Within PBEsol+D3(BJ), C₁₂H₆Se₆ (C2/c) (remark: doubtful) is found to have a harmonic average of the effective mass of holes over crystal directions of 3.791 m_e.